Crystal & System & Method & q_Hirshfeld per CH₂ group [e] & Hirshfeld charge on each C atom that bears no H [e] & q_Hirshfeld per CH₃ group [e] \\
\hline
gaseous dmbd & name: 2,3-dimethyl-1,3-butadiene & ωB97X-D3(BJ) & -0.02 & -0.01 & 0.03 \\